DFT results

monoclinic RbK3CsF5 in Cm, monoclinic; r2SCAN50+SOC (remark: doubtful: it includes the strain energy of another functional's geometry); formation energy referenced to the C2/m phases of CsRb4F5 and CsK4F5 2.285 meV per atom